Within hybrid DFT (HSE06), a neutral N vacancy (V_N) (site 1 of 6) in Zr4Hf3CN6 (P1) (28-atom cell) is found to have a N(E) within ~0.4 eV of E_F of 0.264 states/eV per atom.

Within hybrid DFT (HSE06), InZr6Hf (P4/mmm) is found to have a N(E) within ~0.4 eV of E_F of 0.917 states/eV per atom.

A neutral W antisite on the Mo site (W_Mo) (next to 8 W) in Mo3W4Nb2 (P-3m1) (36-atom cell) was studied in BLYP, where its N(E) within ~0.4 eV of E_F equals 0.509 states/eV per atom.

Within hybrid DFT (HSE06), an As atom occupying a Ge lattice site (As_Ge) in PdHfGe (P63mc) (1 in 12) is found to have a N(E) within ~0.4 eV of E_F of 0.227 states/eV per atom.

Sn5Ag (Fmmm) was studied in DFT (LDA), where its N(E) within ~0.4 eV of E_F equals 0.444 states/eV per atom.

A Se atom occupying a Te lattice site (Se_Te) (6-fold site) in Nb3Te4 (P63/m) (1 in 16) was studied in optB88-vdW, where its N(E) within ~0.4 eV of E_F equals 0.453 states/eV per atom.

A neutral Si vacancy (V_Si) (next to 3 C) in ordered Si2.5Sn1.5C (Cm) (30-atom cell) was studied in HSE12, where its N(E) within ~0.4 eV of E_F equals 0.138 states/eV per atom.

Within DFT (r2SCAN), In2Pd2AgAu (Cm) is found to have a N(E) within ~0.4 eV of E_F of 0.337 states/eV per atom.